Simulation summary

With DFT (LDA), we obtain for the (112̄0) surface plane of Cu₂InScO₄ (P3̄m1, no. 164) (4.9 Å thick film) a calculated band gap of 0.6 eV.
Calculations on a (112̄0) slab of LiGaS₂ (slab thickness of about 8 Å, indexed in the ordered cell, S atoms nearest the surface replaced with O) with r2SCAN+rVV10 yield a calculated band gap of 2.7 eV.
With DFT-PBEsol, we obtain for PbAlGeH (P3m1, no. 156) a calculated band gap of 0.0 eV.
Calculations on Zn₂ScGa₃O₈ (R3̄m, no. 166) with r2SCAN+D3(BJ) yield a calculated band gap of 3.3 eV.
With DFT-PBE, we obtain for the (010) surface plane of TiWGa₆ (C2/m, no. 12) (9.5 Å thick film) a calculated band gap of 0.0 eV.
Calculations on CdYO₂Br (P2₁/m, no. 11) with DFT-r2SCAN yield a calculated band gap of 2.8 eV.
Calculations on ZrCrRu₂ (P4/mmm, no. 123) with RPBE yield a calculated band gap of 0.0 eV.
Calculations on the (100) surface plane of Sb₂BiBrI₂ (P2₁, no. 4) (8.7 Å thick film) with HSE06@PBE yield a calculated band gap of 1.8 eV.
With rev-vdW-DF2, we obtain for a nanosheet of Sn₂CuO₃ (P4/nmm, no. 129) (1-layer) a calculated band gap of 0.0 eV.
With DFT-PBEsol, we obtain for the (100) surface plane of RhTe₂ (Pnnm, no. 58) (13.5 Å thick film) a calculated band gap of 0.0 eV. As measured, bulk RhTe2 (pyrite type, Pa-3) has a band gap of 0 eV (a metal, no gap).
With DFT-PBEsol, we obtain for TiRu₂GeO₈ (Immm, no. 71) a calculated band gap of 0.0 eV.
With WC, we obtain for the (100) surface plane of B19 TiPt (11.6 Å thick film) a calculated band gap of 0.0 eV.